{"compound": "trigonal Cd2S3Se3Zn4", "space_group": "P3m1, trigonal", "method": "GGA-PBEsol", "mean electron mass [electron masses]": 0.11}
{"compound": "trigonal ClH2K3", "space_group": "P-3m1, trigonal", "method": "GGA-PBEsol", "mean electron mass [electron masses]": 0.51}
{"compound": "monoclinic Ag2HgSSiTe3", "space_group": "Cm, monoclinic", "method": "TM", "mean electron mass [electron masses]": 0.22}
{"compound": "tetragonal CsLi2RbTe2", "space_group": "P4mm, tetragonal", "method": "LDA", "mean electron mass [electron masses]": 0.23}
{"compound": "triclinic Br2ClGaRb", "space_group": "P-1, triclinic", "method": "LDA", "mean electron mass [electron masses]": 0.77}
{"compound": "tetragonal AlNaTe2", "space_group": "P-4m2, tetragonal", "method": "mTASK", "mean electron mass [electron masses]": 0.29}
{"compound": "orthorhombic Cd3S4TeZn2", "space_group": "Imm2, orthorhombic", "method": "optPBE-vdW", "remark": "doubtful: the gap is so narrow that the bands may be inverted", "mean electron mass [electron masses]": 0.09}
{"compound": "ScNbO4", "space_group": "F-43m", "method": "GGA-PBEsol", "mean electron mass [electron masses]": 0.99}
{"compound": "orthorhombic AsIn6P5", "space_group": "C222, orthorhombic", "method": "r²SCAN", "mean electron mass [electron masses]": 0.06}
{"compound": "orthorhombic BFSe", "space_group": "Amm2, orthorhombic", "method": "rVV10", "mean electron mass [electron masses]": 0.59}
{"compound": "cubic CdCl6Cs2Sr", "space_group": "Fm-3m, cubic", "method": "GGA-PBEsol", "mean electron mass [electron masses]": 0.39}
{"compound": "CdAlAsTe", "space_group": "R3m", "method": "GGA-PBEsol", "mean electron mass [electron masses]": 0.06}
{"compound": "rhombohedral thallium mononitrate", "space_group": "R3m, rhombohedral", "method": "r²SCAN", "remark": "doubtful: it relaxed to a cell whose proportions differ from the given one's by over 8%", "mean electron mass [electron masses]": 1.60}
{"compound": "monoclinic Li2S3ScSeY", "space_group": "Pm, monoclinic", "method": "GGA-PBEsol", "remark": "doubtful", "mean electron mass [electron masses]": 0.48}
{"compound": "orthorhombic FeGa6Ru", "space_group": "Pmn21, orthorhombic", "method": "LDA", "mean electron mass [electron masses]": 0.79}
{"compound": "Ca2LaNbO6", "space_group": "I4/m", "method": "HSE06", "mean electron mass [electron masses]": 0.85}
{"compound": "TlAlPAs", "space_group": "Cc", "method": "r²SCAN", "mean electron mass [electron masses]": 0.07}
{"compound": "monoclinic BiSe4Tl2Y", "space_group": "P2/m, monoclinic", "method": "GGA-PBEsol", "remark": "doubtful: the gap is so narrow that the bands may be inverted", "mean electron mass [electron masses]": 0.20}
{"compound": "monoclinic Br2I4K2NaRh", "space_group": "C2/m, monoclinic", "method": "MGGAC", "remark": "doubtful", "mean electron mass [electron masses]": 1.07}
{"compound": "PbSnSSe", "space_group": "R3m", "method": "TASK", "remark": "doubtful", "mean electron mass [electron masses]": 0.16}
{"compound": "cubic KRbSe", "space_group": "F-43m, cubic", "method": "rSCAN", "mean electron mass [electron masses]": 0.33}
{"compound": "monoclinic Ba2Cu2STe2", "space_group": "C2/m, monoclinic", "method": "r²SCAN", "mean electron mass [electron masses]": 0.50}
{"compound": "rhombohedral Mg5STe4", "space_group": "R3m, rhombohedral", "method": "r²SCAN+D4", "mean electron mass [electron masses]": 0.28}
{"compound": "rhombohedral Al4InP5", "space_group": "R3m, rhombohedral", "method": "MS0", "mean electron mass [electron masses]": 0.35}
{"compound": "In2Sc3N5", "space_group": "R3m", "method": "r²SCAN", "mean electron mass [electron masses]": 0.26}
{"compound": "K3AgZn2Se4", "space_group": "Cm", "method": "HSE06", "mean electron mass [electron masses]": 0.23}
{"compound": "RbMgAsBr3Cl3", "space_group": "P1", "method": "r²SCAN", "mean electron mass [electron masses]": 1.36}
{"compound": "TlVF6", "space_group": "R-3m", "method": "MGGAC", "mean electron mass [electron masses]": 3.51}
{"compound": "rhombohedral C2SiTi", "space_group": "R3m, rhombohedral", "method": "TASK", "mean electron mass [electron masses]": 0.76}
{"compound": "monoclinic BaCu2SeSiTe3", "space_group": "Cm, monoclinic", "method": "LDA", "mean electron mass [electron masses]": 0.14}
{"compound": "trigonal INaO6Pt", "space_group": "P312, trigonal", "method": "r²SCAN", "mean electron mass [electron masses]": 1.67}
{"compound": "monoclinic STe5Zn6", "space_group": "Cm, monoclinic", "method": "r²SCAN+D3(BJ)", "mean electron mass [electron masses]": 0.19}